DFT results

According to PET-OMat-S (machine-learned potential), Co7Ni2 (space group P-31m, trigonal) has a shear modulus (Hill average) of 97.16 GPa, a Young's modulus (Hill average) of 244.2 GPa, an elastic constant C11 of 328.4 GPa, an elastic constant C12 of 100.2 GPa, an elastic constant C13 of 72.26 GPa and an elastic constant C33 of 360.7 GPa. At the MACE-MPA-0 (machine-learned potential) level, CaV2B6 (space group Immm) shows a shear modulus (Hill average) of 163.8 GPa, a Young's modulus (Hill average) of 392.1 GPa, a highest zone-centre vibration of the computed cell of 777.4 cm⁻¹, a Poisson's ratio (Hill average) of 0.197, a longitudinal speed of sound in a polycrystal of 10.52 km/s and a transverse speed of sound in a polycrystal of 6.463 km/s. According to PET-OMat-S (machine-learned potential), Sc2Mn2CoAl (space group C2/m, monoclinic) has a shear modulus (Hill average) of 58.21 GPa, a Young's modulus (Hill average) of 145.6 GPa, a highest zone-centre vibration of the computed cell of 396.6 cm⁻¹, an energy of mixing from Sc2Mn3Al and Sc2Co3Al in the R-3m structure of 7.059 meV/atom, a Poisson's ratio (Hill average) of 0.250 and a longitudinal speed of sound in a polycrystal of 5.716 km/s. At the PET-OMAD-S (machine-learned potential) level, LuLi4Ag (space group P6/mmm, hexagonal) shows a shear modulus (Hill average) of 8.91 GPa, a Young's modulus (Hill average) of 24.27 GPa, a highest zone-centre vibration of the computed cell of 380.7 cm⁻¹ and a Poisson's ratio (Hill average) of 0.363.